Computed values

| Formula | Space group | Case | Method | Surface energy σ [J/m²] | expt. |
|---|---|---|---|---|---|
| Zr3SnMo8O32 | C2 | (101) surface | r2SCAN meta-GGA | 0.72 | - |
| beta-Al$_{3}$Dy | - | (01$\bar{1}$2) surface plane | r2SCAN meta-GGA | 1.30 | - |
| Fe6Co | R-3m | (11-26) surface | r2SCAN meta-GGA | 2.70 | - |
| TiTe$_{3}$ (titanium tritelluride) | P2$_{1}$/m | (1 0 $\bar{1}$) surface plane | optB86b-vdW | 0.30 | - |
| HgNO$_{3}$ (mercury(I) nitrate) | P2$_{1}$ | (1 0 $\bar{3}$) surface plane | r2SCAN meta-GGA | 0.12 | - |
| AuLa$_{2}$Rh | P2$_{1}$/m | (1 0 0) surface plane | r2SCAN meta-GGA | 0.75 | - |
| B$_{2}$Ta$_{2}$Ti | P4/mbm | (3 1 0) surface plane | r2SCAN meta-GGA | 3.17 | - |
| LiPdSb | P6$_{3}$/mmc | (11$\bar{2}$4) surface plane | r2SCAN meta-GGA | 0.62 | - |
| α-zirconium nitride iodide | Pmmn | (0 0 1) surface plane | r²SCAN+D4 | 0.09 | - |
| stishovite (SiO2) | P42/mnm | (110) surface | r2SCAN meta-GGA | 1.43 | SiO2 (phase not stated): mean surface energy 0.287 J/m² (surface free energy in vacuo) |
| Ba$_{3}$O$_{4}$Zn | Pnma | (1 0 1) surface plane | r2SCAN meta-GGA | 0.63 | - |
| AlC$_{2}$Hf$_{4}$ | Cmcm | (1 3 0) surface plane | DFT (PBEsol) | 2.04 | - |
| Ni$_{9}$O$_{10}$ | P$\bar{1}$ | (1 2 0) surface plane | r2SCAN meta-GGA | 1.12 | - |
| Mg$_{2}$S$_{3}$Zn | Cmc2$_{1}$ | (3 1 0) surface plane | r2SCAN meta-GGA | 0.58 | - |
| InMg$_{3}$Rh | Cmcm | (0 2 3) surface plane | r2SCAN meta-GGA | 1.08 | - |
| Pd12InBi3 | P4/mmm | (001) surface | r2SCAN meta-GGA | 1.11 | - |